DFT results

Ti$_{2}$Ni$_{2}$Al [P4/mbm], (100) face, film 10.1 angstroms in thickness by DFT-PBEsol => D(E) averaged from about 0.2 eV below to about 0.2 eV above E$_{F}$ 0.999 states/eV per atom